Calculated properties

HSE06 ΔSCF on r2SCAN geometries run on beta-silicon nitride (space group P6_3/m), defect pair of a Si-on-N antisite defect and an interstitial H atom, charge 0, on the N site with 3 Si at 1.73 to 1.74 Å, atom: N with 3 Si at 1.71 to 1.76 Å, 2.8 Å from the defect (remark: such values missed their lab check) finished: nitrogen 1s core-electron binding energy minus its value at the same site in the defect-free lattice = -0.27 eV, N 1s core-level shift with respect to the site-averaged pristine bulk value = -0.17 eV
HSE06 ΔSCF on r2SCAN+rVV10 geometries run on SiO2(101) (α-cristobalite, single SiOH: 4.9 nm⁻²), N atom (in C4H14N3Zr; bonded to 2 H and Zr; accepting an H bond from O) of the adsorbed product of the step O-Zr(NMe2)3* + NH3 → O-Zr(NH2)(NMe2)2* + HNMe2 (earlier: Zr(NMe2)4 binds at O-H and loses NMe2 as HNMe2), at a coverage of 0.61/nm² (remark: not checked against measurements; the product may have lower forms) finished: shift in N 1s core ionisation energy relative to nitrogen attached to 3 H in NH3 gas = -2.16 eV
PBEsol ΔSCF on r2SCAN+rVV10 geometries run on hydroxylated (-111) surface of monoclinic HfO2 with 2.3 terminal and 2.3 bridging OH groups per nm², N atom (in C10H31N5Ta; bonded to 2 C and Ta; one of 4 alike) of reacted Ta(NMe2)5 (turned into C10H31N5Ta (with H from the slab, on Hf and O)), at a coverage of 0.76/nm² (remark: not checked against measurements; other products may be lower) finished: core-level N 1s binding-energy shift (relative to N bonded to 2 C and Ta in gaseous Ta(NMe2)5, the mean over its unlike such atoms) = -0.58 eV
HSE06 ΔSCF on r2SCAN geometries run on aluminum nitride, Y at the Al position, charge 0, atom: N with 3 Al at 1.85 to 1.86 Å and 1 Y at 2.16 Å, 2.2 Å from the defect (remark: such values missed their lab check) finished: N 1s binding energy shift with respect to the pristine bulk = -0.58 eV